perovskite BaZrO3 with 2 Nb for Zr and 1 Ba vacancy in 8 formula units, lowest arrangement found, stress-free, space group R-3m by r2SCAN+rVV10 (remark: not checked against measurements) => mean bond distance around Ba 2.919 Å, shortest Ba–ligand distance 2.809 Å, Ba effective coordination number 11.9, Δr_max(Ba) from the ideal site 0.00 Å, mean bond distance around Zr 2.097 Å, shortest Zr–ligand distance 2.057 Å
perovskite BaTiO₃:Na,Ta (4 Na_Ba + 4 Ta_Ti per 8 f.u.), one SQS realization, σ = 0, space group Cc by r2SCAN+rVV10 (remark: not checked against measurements) => mean bond distance around Ba 2.809 Å, shortest Ba–ligand distance 2.741 Å, Ba effective coordination number 11.9, Δr_max(Ba) from the ideal site 0.08 Å, mean bond distance around Na 2.755 Å, shortest Na–ligand distance 2.489 Å